intermetallic Ti3W (Fm-3m) by r2SCAN -> first moment of the normalized titanium partial phonon density of states 174 1/cm, first moment of the normalized tungsten partial phonon density of states 88 1/cm